First-principles data

K2PdF3Cl in Amm2, Cu substituting for Pd, 1 in 4 by WC => M_tot per cell 1 Bohr magnetons, highest spin moment of any atom 0.576 Bohr magnetons
In₂GaAlSb₄ in P4̄m2, neutral Ga-on-In antisite (GaIn), 32-atom supercell, elemental reference states by r2SCAN meta-GGA => defect formation enthalpy ΔHf 0.06 eV
NbWS4 in Cm, Ta substituting for Nb (site 1 of 2), 1 in 6 by DFT-LDA => D(E) averaged from about 0.4 eV below to about 0.4 eV above EF 0.361 states/eV per atom
Au₇Cu₂(101̄0) surface in P6̄2m, thickness t = 13.3 Å by EAM (force field) => E_surf 1.34 J m⁻²
AgSb₂Te₄ in R3̄m, nanosheet, 1 monolayer by r²SCAN+D3(BJ) => work function 4.89 eV
Cd₄Sn₈Zn₄O₁₅N in Cm by DFT-LDA (remark: doubtful) => highest spin moment of any atom 0.000 Bohr magnetons
ordered Mg₀.₅Hg₀.₅S(010) surface in Cm, thickness t = 3.8 Å by DFT (PBEsol) => IP 5.94 eV
Rb₂NaMnH₆ in P3̄m1 by MACE-MPA-0+D3(BJ) (machine-learned potential) => G_Hill 9.34 GPa, Young's modulus E in the Hill approximation 23.91 GPa, elastic constant C11 35.28 GPa, elastic constant C12 12.53 GPa, elastic constant C13 1.20 GPa, elastic constant C33 64.57 GPa
Sr₂RhAuN in P4/mmm by HISS+SOC => average volume per atom 21.9 Å³/atom
Mn3AuN in Pm-3m, As substituting for N, 1 in 8 by vdW-DF-C09 (remark: not the ground state; doubtful: it includes the strain energy of another functional's geometry) => energy of substitution 6.16 eV
La₂Ni₂Pd₄B in I4/mmm by MACE-MPA-0 (machine-learned potential) => elastic constant C11 124.5 GPa, elastic constant C12 125.6 GPa, elastic constant C13 80.44 GPa, elastic constant C33 139.0 GPa, elastic constant C44 25.10 GPa, maximum phonon frequency at Γ (simulation cell) 541.8 cm⁻¹
AgAlSe2 in R-3m, (11-20) surface, 3.7 Å film by DFT (PBEsol) => E_vac − E_CBM 3.74 eV
ordered ScAs₀.₅Sb₀.₅ in P6₃/mmc by r²SCAN+SOC (remark: doubtful) => D(E) averaged from about 0.4 eV below to about 0.4 eV above EF 0.202 states/eV per atom
Rh4Al in I4/m, (110) surface, 12.6 Å film by EV93 => D(E) averaged from about 0.2 eV below to about 0.2 eV above EF 1.225 states/eV per atom
beta-Be₃N₂(101̄0) surface, thickness t = 4.9 Å by BLYP => E_vac − E_CBM 1.97 eV
Gd₇RuI₁₂ in R3̄, Br-on-I substitution (BrI) (site 2 of 2), doped with 4.17% bromine by r2SCAN meta-GGA => M_tot per cell 104 Bohr magnetons, highest spin moment of any atom 7.259 Bohr magnetons
Ag₂Ga₂S₃Te in C2, Br-on-S substitution (BrS) (site 1 of 2), 1/12 substitution by SevenNet-l3i5 (machine-learned potential) => energy of substitution 0.17 eV
Cu₁₁Al(101̄0) surface in P6̄2m, thickness t = 3.8 Å by HSE06 hybrid DFT => calculated bandgap energy 0.00 eV
K₃OBr(100) surface in P4/mbm, thickness t = 10.9 Å by HISS (remark: doubtful: it includes the strain energy of another functional's geometry) => E_surf 0.28 J m⁻²
ScNi₄Zn in F4̄3m, neutral Zn-on-Ni antisite (ZnNi), 24-atom supercell by AM05 => D(E) averaged from about 0.4 eV below to about 0.4 eV above EF 0.709 states/eV per atom
AgZnGa in I4mm, In-on-Zn substitution (InZn), 1/9 substitution by HISS => D(E) averaged from about 0.4 eV below to about 0.4 eV above EF 0.206 states/eV per atom
Ca₂CuO₃ in Immm, Sn-on-Ca substitution (SnCa), 1/10 substitution by DFT (PBEsol) => energy of substitution 4.45 eV
TaNb₂ReS₈ in Imm2, As-on-S substitution (AsS) (site 3 of 4), 1/16 substitution by r2SCAN meta-GGA => D(E) averaged from about 0.4 eV below to about 0.4 eV above EF 0.391 states/eV per atom
Fe₂CoPt(100) surface in I4̄m2, thickness t = 5.4 Å by HSE06 hybrid DFT (remark: doubtful: it includes the strain energy of another functional's geometry) => E_surf 1.82 J m⁻²